At the HSE06 level, the (022̄1) face of Ag3 Cu1 O2 (R3̄m, #166) (outermost layer O, subsurface Ag₃Cu, from the bulk band edges) shows an E_vac − E_VBM of 5.9 eV.

At the r2SCAN level, the (100) face of Cs1 O6 U1 V1 (P2₁/c, #14) (outermost layer Cs, subsurface O, from the bulk band edges) shows an E_vac − E_VBM of 5.5 eV.

According to r2SCAN+U, the (101̄) face of Cs1 F4 V1 (P2/c, #13) (outermost layer Cs₂F₂, subsurface 3 F, from the bulk band edges) has an E_vac − E_VBM of 3.8 eV.

At the r2SCAN+rVV10 level, the (100) surface of Ge2TeSe (Pmc21) (ending in half a plane of GeTe over GeSe, from the bulk band edges) shows an E_vac − E_VBM of 4.6 eV.

According to r2SCAN+U+rVV10, the (310) face of Cr1 F4 (C2/c, #15) (outermost layer F, subsurface a half layer of F, F, a half layer of F, F, F, Cr₂F, 2 F, a half layer of F, F, 2 Cr, 3 F, a half layer of F and F, from the bulk band edges) has an E_vac − E_VBM of 9.4 eV.

According to r2SCAN, the (100) surface of YAlO3 (Cmcm) (ending in 2 O over Y, from the bulk band edges) has an E_vac − E_VBM of 5.9 eV.

At the r2SCAN+rVV10 level, the (110) face of Ge1 S3 Si1 (P2₁/c, #14) (outermost layer Ge, subsurface 2 S, from the bulk band edges) shows an E_vac − E_VBM of 5.8 eV.

According to r2SCAN+rVV10, the (001) face of Al2 As4 Sr3 (C2/c, #15) (outermost layer a half layer of Sr, subsurface AlAs, from the bulk band edges) has an E_vac − E_VBM of 3.6 eV.